First-principles data

1. Ba3HfZrO7 [Cmcm, No. 63]: DFT-PBEsol ΔE_mix vs. I4/mmm Ba3Hf2O7 and I4/mmm Ba3Zr2O7 -0.167 meV per atom